Simulation summary

compound	space group	system	method	calculated widest DOS gap near the Fermi level EF [eV]	calculated gap between the highest occupied and lowest unoccupied levels [eV]	observed
ZnMgO₂	P3m1	neutral Vac_Zn, 36-atom supercell	mBJ	2.861	0.111	Mg0.5Zn0.5O (alloy): band gap 4.5 eV (film)
Ga3AlP4	Pmm2	-	PBEsol	1.482	1.482	-